Simulation summary

the reaction N2H4* → 2 NH2* on Mo(110) precovered with 12.5 CO per nm², 1.12 nm² cell by optB88-vdW//rev-vdW-DF2 (remark: the same calculation in rev-vdW-DF2 missed its lab check on clean surfaces' barriers) → barrier height from the adsorbed reactant to the transition state 1.17 eV, transition-state energy relative to the separately adsorbed products 2.45 eV, change in transition-state energy from the clean surface, with both energies relative to the gas 1.19 eV
low-cristobalite SiO₂(101) (single-silanol coverage: 4.9 nm⁻²), band of the C-C stretch of CH bonded to two C and Ir (mixed with the scissor of CH2 bonded to two C; bend of CH bonded to two C and Ir; one mode per cell) at the reacting site after the step O-H* + Ir(MeCp)(chd) → O-Ir(chd)* + MeCpH (chd = 1,3-cyclohexadiene), 1.6 nm² cell by rev-vdW-DF2 (remark: the product may have lower forms) → ⟨d⟩ of the stretching bonds 1.428 angstrom
amorphous indium gallium zinc oxide with an atomic ratio of In:Ga:Zn = 1:3:6, O atom (bonded to 2 Ga and 1 Zn; 2.99 Å from the defect) at an O vacancy (charge +2; the missing O was bonded to 1 Ga and 2 Zn; nearest metals Zn at 2.3 Å, Zn at 2.4 Å, Zn at 2.9 Å, Ga at 3.0 Å and Ga at 3.1 Å) by r2SCAN (remark: not checked against measurements; a learned potential made the glass; includes a lasting rearrangement of the glass; without the cell's charged background, about 0.2 eV higher per unit of positive charge; with the core hole its sign may differ) → initial-state O 1s core-level shift (CLS) from the mean O binding energy in the defect-free film 0.16 eV, change in the atom's initial-state O 1s binding energy on introducing the defect 0.06 eV
the reaction Ni(tmeda)Cl2(g) + 8/3 SiH3N(CH3)2(g) → NiSi2(s) + tmeda(g) + 2/3 SiHCl3(g) + 8/3 HN(CH3)2(g) + 7/3 H2(g), tmeda: tetramethylethylenediamine by optB88-vdW//rev-vdW-DF2 (remark: this method missed its lab check, putting depositions too far uphill) → ΔE_elec of reaction -1.14 eV, free energy change of the reaction at 200 °C, 1 bar of each gas -2.96 eV, free energy change of the reaction at 300 °C, 1 bar of each gas -3.33 eV, free energy change of the reaction at 400 °C, 1 bar of each gas -3.70 eV